| compound | space group | theory | calculated largest Eg near the Fermi energy [eV] | calculated occupied-unoccupied gap [eV] |
|---|---|---|---|---|
| Cd2GeSe4 | I-42m | TASK | 2.608 | 2.608 |